Calculated properties

[r2SCAN] CaIn3Ge4 [Im-3m, no. 229]: ρ_calc = 6.27 g/cc, energy above the lowest-energy combination of other phases = 296 meV atom⁻¹, atomization energy per atom = 3.03 eV/atom, density of states at the Fermi energy = 0.44 per eV per atom
[r²SCAN+rVV10] LaCr2As3 [P6_3/mmc, no. 194]: maximum local moment m_max = 3.00 μ_B, net magnetization = 0.00 T, absolute value of the spin polarization at EF = 0.00 %, FM stabilisation energy against the most favourable competing order = -116.8 meV per magnetic atom
[HSE06] Tl2UO6 [P321, no. 150]: calculated energy band gap = 2.57 eV
[r2SCAN] Y3O4 [C2/m]: mean atomic volume = 14.9 Å³/atom